[GGA-PBEsol] rhombohedral AlInS3 (space group R3c, No. 161): single-crystal elastic constant C13 = 52.05 GPa, single-crystal elastic constant C33 = 137.6 GPa, single-crystal elastic constant C44 = 34.27 GPa, νH = 0.306, longitudinal sound speed in the polycrystalline material = 5.856 km/s, aggregate shear-wave velocity VS = 3.097 km/s
[GGA-PBEsol] tetragonal NiScMg (space group I4mm, No. 107): single-crystal elastic constant C13 = 52.76 GPa, single-crystal elastic constant C33 = 74.21 GPa, single-crystal elastic constant C44 = 46.34 GPa, free-carrier plasma energy averaged over all directions = 4.599 eV, Drude ħω_p (ab-plane component) = 4.485 eV, bare c-axis plasma frequency ωp,c = 4.817 eV
[GGA-PBEsol] tetragonal Cs2TeCl4I2 (space group I4/m, No. 87): single-crystal elastic constant C13 = 8.78 GPa, single-crystal elastic constant C33 = 11.62 GPa, single-crystal elastic constant C44 = 5.82 GPa, νH = 0.299, longitudinal sound speed in the polycrystalline material = 2.066 km/s, aggregate shear-wave velocity VS = 1.106 km/s
[GGA-PBEsol] BVO4 (space group I41/amd): single-crystal elastic constant C13 = 170.2 GPa, single-crystal elastic constant C33 = 660.5 GPa, single-crystal elastic constant C44 = 183.3 GPa, νH = 0.236, longitudinal sound speed in the polycrystalline material = 10.75 km/s, aggregate shear-wave velocity VS = 6.318 km/s
[GGA-PBEsol] YLuPAsO8 (space group I-4m2): single-crystal elastic constant C13 = 98.98 GPa, single-crystal elastic constant C33 = 343.6 GPa, single-crystal elastic constant C44 = 68.69 GPa, νH = 0.311, longitudinal sound speed in the polycrystalline material = 6.393 km/s, aggregate shear-wave velocity VS = 3.349 km/s
[BEEF-vdW] tetragonal CuAgHf (space group I4mm, No. 107): single-crystal elastic constant C13 = 99.34 GPa, single-crystal elastic constant C33 = 158.3 GPa, single-crystal elastic constant C44 = 55.55 GPa, νH = 0.390
[GGA-PBEsol] tetragonal Ca2SrBaSb2O (space group I4mm, No. 107): single-crystal elastic constant C13 = 23.46 GPa, single-crystal elastic constant C33 = 68.47 GPa, single-crystal elastic constant C44 = 22.93 GPa, νH = 0.231, longitudinal sound speed in the polycrystalline material = 4.206 km/s, aggregate shear-wave velocity VS = 2.488 km/s
[HSE] tetragonal CuAgY2 (space group P4/mmm, No. 123): single-crystal elastic constant C13 = 46.40 GPa, single-crystal elastic constant C33 = 109.0 GPa, single-crystal elastic constant C44 = 35.28 GPa, νH = 0.288, longitudinal sound speed in the polycrystalline material = 4.189 km/s, aggregate shear-wave velocity VS = 2.284 km/s